{"formula": "sodium tantalum niobium oxide Na₂TaNbO₄", "sg": "P-6m2, no. 187", "case": "temperature: 300, mass of: Na, mass: 6.9", "xc": "Boltzmann equation in PET-MAD, on a structure that the potential relaxed and DFT didn't, with Na's mass set to 6.9", "relative coherence contribution to the lattice thermal conductivity at 300 K (BTE, machine-learned potential, mass of one element modified) [%]": 1.00, "4ph share of the total scattering rate of heat-carrying phonons at 300 K (phonon BTE with an ML potential, mass substitution on one element) [%]": 4.0, "Λ50 at 300 K (phonon BTE, MLIP, mass of one element changed) [nm]": 53.1, "κL along a at 300 K (MLIP + BTE, one element's mass changed) [W m⁻¹ K⁻¹]": 47.13, "BTE-calculated LTC along the b axis at 300 K using a machine-learned force field with one element assigned a different mass [W m⁻¹ K⁻¹]": 47.13, "c-axis κL at 300 K (MLIP, phonon BTE, one element's mass modified) [W m⁻¹ K⁻¹]": 4.75}